Crystal & Symmetry & Case & measured & Functional & Remark & Static relative permittivity \\
\hline
InC$_{3}$O$_{6}$H$_{3}$ & R3m, #160 & - & - & r²SCAN & - & 18.8 \\
wurtzite-derived Mg$_{2}$PN$_{3}$ & - & - & - & N12 & - & 9.5 \\
CuAlSeTe & I212121 & - & - & GGA-PBEsol & doubtful & 11.3 \\
Sr$_{2}$AlNbO$_{6}$ & I4/m, #87 & uniaxial strain ∥ [110]: +2.4% & unstrained Sr(Al0.5Nb0.5)O3 (alloy, cubic): static permittivity 17.3 & GGA-PBEsol & - & 31.7 \\
BaCa$_{3}$S$_{4}$ & P4/mmm, #123 & - & - & GGA-PBEsol & - & 17.6 \\
CaRuCdH$_{6}$ & Cm, #8 & - & - & GGA-PBEsol & - & 20.2 \\
Ca$_{5}$Se$_{4}$Te & I4/m, #87 & -2% equibiaxial strain in (001) & - & r²SCAN & - & 11.3 \\
BaO$_{7}$Te$_{2}$Zn & Ama2 & - & - & r²SCAN & - & 14.5 \\
Ba3Sr3As2PBr3 & Cm & +3.6% biaxial strain in the (010) plane & - & r²SCAN & - & 14.4 \\
Sr$_{2}$OTe & P4/nmm, #129 & - & - & r²SCAN & - & 12.6 \\
BaSrScSbO$_{6}$ & F$\bar{4}$3m, #216 & - & - & r²SCAN & - & 28.2 \\
Ca$_{2}$AgAlS$_{4}$ & I$\bar{4}$2m, #121 & - & - & GGA-PBEsol & - & 7.5 \\